Calculated properties

Within r2SCAN+rVV10//rev-vdW-DF2, CH2CHCH2O adsorbed on Ru(0001) (remark: the same calculation in rev-vdW-DF2 missed its lab check) is found to have an E_form (ref. CH4(g), H2O(g), H2(g)) of 2.06 eV. Within LAK on r2SCAN geometries, an O atom (bonded to 2 Ga and 1 Zn; 2.71 Å from the defect) at an O vacancy (charge 0; the missing O was bonded to 2 Ga and 2 Zn; nearest metals Ga at 1.5 Å, Ga at 1.7 Å, Zn at 2.5 Å, Zn at 2.6 Å and Ga at 3.3 Å) in non-crystalline Ga-Zn oxide of metal composition Ga:Zn = 5:1 (remark: such values missed their lab check; a learned potential made the glass) is found to have a ¹⁷O C_Q of 5.47 MHz. Within r2SCAN+rVV10, polar orthorhombic (Pca21) Hf0.5Zr0.5O2 with uncompensated vacancies on 1.56% of the O sites ((111) film at 0% biaxial strain, one quasi-random Hf16Zr16O63 cell) is found to have an average Bader charge of Hf of 2.73 e, an average Bader charge of Zr of 2.61 e and an average Bader charge of O of -1.36 e. Within DD-PBE0 on HSE06 geometries, a P-for-Si substitution (PSi) in beta-Si3N4 (charge state 0, total spin 1/2, approximate point group C1) (remark: this charge is never the stable one) is found to have a total spin population on the N atoms of 0.37 electrons, a total spin population on the P atoms of 0.38 electrons and a total spin population on the Si atoms of 0.25 electrons. polar orthorhombic (space group No. 29) ZrO2 with Ge on 6.25% of cation sites and uncompensated V_O on 3.12% of the O sublattice (all stresses relaxed to zero, one SQS model Zr30Ge2O62, homogeneous (not domain-wall) switching with polar and spacer layers swapped) was studied in PBEsol (remark: not checked against measurements), where its energy barrier to polarisation reversal, ΔEb equals 43.5 meV per formula unit, its energy of the polarization-reversed state with respect to the starting state, for a fixed dopant arrangement equals 35.6 meV per formula unit and its spontaneous polarization Ps (half the switched charge along c) equals 41.4 μC cm⁻². The reaction MoO2Cl2 → MoO2Cl* + Cl* at a full inhibitor layer of butanal (bound by butanal → C4H7O* + ½ H2; 5.9 per nm²), less one molecule per cell, on bare Mo(110) (1.54 nm² cell) was studied in r2SCAN+rVV10 (remark: not checked against measurements; the top may be a constrained point on the way into the layer), where its energy of the transition state with respect to the separated reactants equals -0.90 eV. Within r2SCAN+rVV10, a full inhibitor layer of methoxytrimethylsilane (bound by SiMe3(OMe) + H* → SiC3H9* + CH4O) on amorphous HfO2 with 6.7 OH per nm² (1.19 nm² cell, 2.5 molecules per nm²) (remark: one patch of a glass that a learned potential made) is found to have a largest pinhole diameter after desorption of the least strongly bound molecule of 5.1 Å, a covered area fraction (van der Waals spheres) of 0.76, a largest pinhole diameter of 3.6 Å and an average height of each molecule's highest atom above the surface of 3.5 Å. Within optB88-vdW//PBE0-D3(BJ), the gas-phase reaction cyclo[CH(CH2CH3)CH2CH2CH2CH2CH2] → cyclo[C(CH2CH3)CH2CH2CH2CH2CH] + H2 (remark: not checked against measurements) is found to have a 298 K enthalpy of reaction of 98.4 kJ/mol. Copper interstitial at the I2 intrinsic stacking fault on the (0001) plane in CdS (P63mc, hexagonal) (q = +1) was studied in PBEsol on r2SCAN geometries (remark: not checked against measurements), where its minimum segregation energy over sites in the planar fault, for the side of the polar fault on which the defect has the lower energy, negative if bound to the fault equals -0.005 eV. Within r2SCAN+rVV10, a shorted capacitor of polar (Pca21) ZrO2 (001) between Zr-ended ZrN(111) electrodes (8 cation planes thick, rock-salt ZrN strained to fit the film, abrupt single-domain model, polarization counted from cubic fluorite) (remark: not checked against measurements; the electrode is strained by up to 6.2%; a band edge is near the Fermi level in r2SCAN+rVV10, so carriers may spill into the film) is found to have an E⊥ in the film (normal to the film plane, negative if opposing P) of -2.2 MV/cm. one Cu atom on free-standing pristine monolayer GaSe was studied in r2SCAN+rVV10 (remark: not checked against measurements; a trap on the path costs more to leave), where its through-sheet diffusion barrier from where the atom lands equals 0.27 eV. An H atom (neighbours Zn at 1.63 Å (which has 3 O), In at 1.89 Å (4 O); nearest O at 2.73 and 2.77 Å) at an O vacancy holding two H (charge 0; as two H on metals; the missing O was bonded to 1 In, 1 Ga and 1 Zn; nearest metals Zn at 2.6 Å, In at 2.6 Å, Ga at 2.7 Å, Zn at 2.9 Å and Zn at 3.2 Å) in low-density amorphous InGaZnO4 (5.53 g/cm³) was studied in LAK on r2SCAN geometries (remark: such values missed their lab check, which had only other elements; a learned potential made the glass), where its ²H quadrupole coupling C_Q (eQV_zz/h) equals 0.085 MHz and its asymmetry parameter of the nuclear quadrupole interaction equals 0.12. A surface Si atom (bonded to 3 Si, and to C of the adsorbate; 1.5 Å below the adsorbate-free surface's top heavy atom) beside reacted GaEt3 (split into C4H10FGa (with F from the slab, with no bond to the surface) and C2H5 (on Si)) on F-terminated Si(100)-(2×1) (one F per dimer atom) (at a coverage of 0.85/nm²) was studied in HSE06 ΔSCF on r2SCAN+rVV10 geometries (remark: its lab check passed, but had no case like this; other products may be lower), where its Si 2p3/2 BE (vs. E_vac of the adsorbate-free surface, one-point calibration to experiment) equals 105.81 eV and its ΔEB(Si 2p3/2) relative to the substrate line equals 0.09 eV. splitting of Si(OH)3–CH3 (a cluster mimicking low-k organosilica) at the Si–C bond by HF under aqueous conditions (1 M etchant, 3 more waters treated explicitly, associative channel, distinct from the lowest-lying path found) was studied in PBE0-D3(BJ)/SMD//B3LYP-D4 (remark: this method missed its lab check), where its largest free energy barrier at 25 °C measured from the reactants or any preceding minimum equals 167.2 kJ/mol. Within HSE06 on r2SCAN geometries, an In atom (bonded to 6 O at 2.04 to 2.50 Å) in non-crystalline In-Zn oxide of metal composition In:Zn = 5:1 (defect-free, melt-quenched sample 1) (remark: such values missed their lab check, which had only other elements; a learned potential made the glass) is found to have a ¹¹⁵In quadrupole coupling C_Q (eQV_zz/h) of -326 MHz. Tetrakis(tert-butoxo)hafnium adsorbed on a full inhibitor layer of (dimethylamino)trimethylsilane (bound by SiMe3(NMe2) → SiC5H14N* + ½ H2; 2.0 per nm²), less one molecule per cell, on bare W(110) surface (cell footprint 1.48 nm², gas pressure set to 10 Pa) was studied in transition-state theory on r2SCAN+rVV10 (remark: not checked against measurements; with estimated vibrations), where its log10(equilibrium coverage) of the molecularly adsorbed species at 250 °C, as a fraction of sites and with reactions neglected equals -5.1. Within r2SCAN+rVV10//rev-vdW-DF2, the reaction CH3NCH2* → CH3NCH* + H* on Al-terminated θ-CuAl2(001) (remark: the same calculation in rev-vdW-DF2 missed its lab check) is found to have an energy barrier for the surface reaction from the adsorbed initial state of 1.33 eV and an Ea,app (from the gas-phase reactant) of -1.34 eV. the gas-phase dissociative ionization e⁻ + Ga(NHMe)3 → Ga(NHMe)2⁺ + NHMe + 2 e⁻ was studied in ωB97M-V//ωB97X-D3(BJ) (remark: not checked against measurements), where its thermochemical threshold at 0 K equals 9.81 eV. A Zn atom (with a share of the trapped electrons; neighbours O at 1.87, 2.19 and 2.22 Å; nearest metal In at 2.46 Å; 2.41 Å from the defect) at an O vacancy holding one H (charge -1; as H on metal; the missing O was bonded to 1 In, 1 Ga and 2 Zn; nearest metals In at 1.9 Å, Ga at 1.9 Å, Zn at 2.4 Å, Zn at 2.4 Å and Zn at 3.4 Å) in amorphous 2:1:3 indium-gallium-zinc oxide was studied in r2SCAN (remark: a learned potential made the glass; it may ionize in a larger cell; metals trap two of the electrons, and in HSE06 such forms are almost never as stable as charge +1), where its defect-induced increase in the s-electron population of the atom's sphere equals 0.15. Within transition-state theory on HSE06-D3(BJ)//r2SCAN+rVV10, the reaction O-H* + Ru(dmpd)2 → O-Ru(dmpd)* + Hdmpd (Ru(dmpd)2 = bis(2,4-dimethylpentadienyl)ruthenium) at a full inhibitor layer of bis(dimethylamino)dimethylsilane (bound by SiMe2(NMe2)2 + H* → SiC4H12N* + C2H7N; 2.1 per nm²), less one molecule per cell, on OH-terminated amorphous SiO2 (4.1 OH nm⁻²) (cell footprint 1.45 nm², gas pressure set to 10 Pa) (remark: not checked against measurements; one patch of a glass that a learned potential made; the reference layer relaxed to a lower form; the slab has a lower form; with estimated vibrations) is found to have a base-10 logarithm of the per-site net rate in s⁻¹ at 150 °C, assuming no competing reactions of -8.3, a base-10 logarithm of the per-site net rate in s⁻¹ at 250 °C, assuming no competing reactions of -7.0 and a base-10 logarithm of the per-site net rate in s⁻¹ at 350 °C, assuming no competing reactions of -6.1. Within ωB97M(2)//PBE0-D3(BJ), the gas-phase reaction GeH3(NHtBu) → GeH3(NH2) + Me2C=CH2 (remark: not checked against measurements) is found to have a Δ‡H at 298 K (one step) of 284.5 kJ/mol. Within HSE06 + Boltzmann transport with a constant mean free path, Sn3NiBa (I4mm, tetragonal) (after r2SCAN structural relaxation) (remark: the same calculation in r2SCAN missed its lab check) is found to have a Hall carrier density at 295 K from the absolute value of the average Hall coefficient of 5.11 ×10²² cm⁻³ and a Hall mobility μH at 295 K per nanometer of mean free path of 0.625 cm2/V·s. Within harmonic transition-state theory on r2SCAN+rVV10//rev-vdW-DF2, the adsorbed-state dissociation Rh(CH3CH(CH2)CH3)* → Rh* + CH3CH(CH2)CH3* on RhAl(110) terminated by both Al and Rh (remark: the same calculation in rev-vdW-DF2 missed its lab check on barriers) is found to have a log10(kf/s⁻¹) at 200 °C of 2.7, a log10(kf/s⁻¹) at 300 °C of 4.4, a log10(kf/s⁻¹) at 400 °C of 5.6 and a log10 of the reverse rate constant in s⁻¹ at 300 °C, per site at unit coverages of 9.2. Interstitial Cr in h-BN (P63/mmc) was studied in HSE06 (remark: a lower state may be missing; this method missed its lab check on levels), where its zero-phonon transition energy for electron capture by the q = +2 defect equals 4.03 eV, its Franck-Condon shift dFC for capture of an electron by a center of charge +2 equals 0.77 eV, its mean phonon energy ħω for electron capture at q = +2 equals 91 meV, its classical barrier for nonradiative electron capture in the +2 charge state equals 3.46 eV, its PL band maximum ħω_max for radiative capture of a CBM electron in charge state +2 equals 3.26 eV and its full width at half maximum of the emission band at 300 K for electron capture at charge +2 equals 0.64 eV.